Calculated properties

Crystal; Symmetry; Case; Method; Remark; Result; measured
cubic TiMn2Ga; Fm-3m, #225; -2.4% (001) biaxial strain; r2SCAN meta-GGA; doubtful; "mass per unit volume 6.763 g/cm^3; nearest-neighbor distance averaged over all atoms 2.629 angstrom; shortest Ga nearest-neighbour distance 2.629 angstrom; first-shell Ga bond distance (max.) 2.629 angstrom; (001) out-of-plane strain 2.919 %"; -
tetragonal Zr5GeTa2C2; I4/mmm, #139; -; DFT (PBEsol); doubtful: the cell and its end members may not have kept one structure; E_mix (ref. Zr3TaC and Ge3TaC, both Pm-3m) -60.27 meV per atom; -
hcp palladium; -; -; DFT (PBEsol); -; "phonon contribution to the basal-plane electrical resistivity at 300 K 13.87 uOhm cm; phonon-limited electrical resistivity ρ_c at 300 K 14.24 uOhm cm; electron-phonon coupling parameter 0.568; electron mean free path at 300 K 4.135 nm"; Pd (Fm-3m): resistivity = 10.54 μΩ cm (293 K), resistivity = 10.73 μΩ cm (polycrystal, 298 K)
trigonal ordered Ge0.25Si0.75; P3m1, #156; -2.4% (0001) biaxial strain; r2SCAN meta-GGA; -; calculated E_gap 0.5 eV; -
monoclinic Na2LaYSe4; P2/m, #10; -; MGGAC; -; hole effective mass m_h* harmonically averaged over directions 0.768 m0; -
Sn2AsI; R-3m; -; DFT (PBEsol); -; frequency of the lowest Γ-point optical mode (negative values denote imaginary frequencies) 57.26 cm⁻¹; -
NiAs-type magnesium telluride; P63/mmc, #194; +1% (0001) biaxial strain; r2SCAN meta-GGA; -; "a 4.250 angstrom; lattice constant c 6.829 angstrom; mass per unit volume 4.721 g/cm^3; nearest-neighbor distance averaged over all atoms 2.989 angstrom; shortest Mg nearest-neighbour distance 2.989 angstrom; first-shell Mg bond distance (max.) 2.989 angstrom"; unstrained MgTe (wurtzite, P63mc): density = 3.85 g/cm³
rhombohedral Cu3AsSe3S; R3m, #160; -; r²SCAN-L; -; "electronic density of states near the Fermi level (within about 0.4 eV) 0.507 states/eV per atom; E_mix (ref. Cu3AsS4 and Cu3AsSe4, both P-43m) 3.454 meV per atom"; -